First-principles data

We ran r²SCAN on WMo₃N₄ (tungsten molybdenum nitride) in P6₃mc and found that its lattice constant a is 5.727 angstrom, its unit-cell edge length c is 5.666 angstrom, its density ρ is 10.89 g cm⁻³, its ⟨dNN⟩ is 2.141 angstrom, its shortest center-to-vertex distance in the Mo coordination polyhedron is 2.167 angstrom and its longest Mo–X distance (X = first-shell neighbor) is 2.216 angstrom. We ran r2SCAN+rVV10 on Sn₃PtSe₈ (tin platinum selenide) in P-3m1 (biaxial ε∥ = +0.8%, (0001) plane) and found that its lattice constant a is 3.832 angstrom, its unit-cell edge length c is 23.82 angstrom, its density ρ is 6.485 g cm⁻³, its ⟨dNN⟩ is 2.673 angstrom, its shortest center-to-vertex distance in the Sn coordination polyhedron is 2.717 angstrom and its longest Sn–X distance (X = first-shell neighbor) is 2.718 angstrom.